{"compound": "ZrO2 (polar orthorhombic Pca2₁) doped with Sr on 3.12% of the cation sublattice and charge-balanced by vacancies on 1.56% of O sites", "system": "(001)-oriented film at +2% epitaxial strain, biaxial, one Zr31SrO63 special quasirandom structure, uniform switching through the t-phase", "method": "r²SCAN+rVV10", "remark": "the tetragonal structure is no minimum here, so the path may pass by others", "volume per cation site (at the transition state) [Å³]": 35.19, "theoretical band gap (at the transition state) [eV]": 4.14}
{"compound": "wurtzite AlN containing 8.33 at.% indium relative to total cations", "system": "film orientation (0001), +3% biaxial strain, single quasi-random Al44In4N48 supercell, lowest unconstrained path located for switching 48 formula units", "method": "r²SCAN+rVV10", "volume per cation site (at the transition state) [Å³]": 22.56, "c/a ratio (at the transition state)": 1.542, "theoretical band gap (at the transition state) [eV]": 3.30}
{"compound": "ZrO2 (polar orthorhombic Pca2₁) doped with Mn on 3.12% of the cation sublattice and charge-balanced by vacancies on 1.56% of O sites", "system": "cell and ions relaxed to zero stress, single Zr31MnO63 SQS cell", "method": "r²SCAN+rVV10", "volume per cation site [Å³]": 33.92, "mean polar displacement of the anions from their fluorite sites [Å]": 0.277, "net spin moment of the cell (from a start with parallel spins) [μB]": 5}
{"compound": "scandium and tantalum co-doped Hf0.5Zr0.5O2, antipolar orthorhombic phase (Pbca), at 12.5% and 12.5% of cation sites, respectively", "system": "cell and ions relaxed to zero stress, single Hf12Zr12Sc4Ta4O64 SQS cell", "method": "r²SCAN+rVV10", "volume per cation site [Å³]": 32.75}